## tetragonal Li₂InBTe₄ in I-4, tetragonal
r2SCAN results
formation energy: -0.5 eV/atom